Calculated properties

compound	system	method	remark	result
Sb at the Σ5 (001) twist grain boundary in fcc Cu	one solute atom per 0.64 nm²	r2SCAN	this method missed its lab check	segregation energy from a substitutional site in bulk Cu (negative if bound) (most stable site) -0.72 eV
F at the coincidence interface of Cu(111) with Ta-terminated trigonal Ta2N(0001)	substituting for Cu on the interface plane, one solute atom per 0.72 nm², matched at 13:9 surface cells, rotated by 13.9°, Ta2N strained by -1.2% and -1.2%	r2SCAN	not checked against measurements; an idealized interface, with no sites tried inside the Ta2N	segregation energy from a substitutional site in bulk Cu (negative if bound) -0.75 eV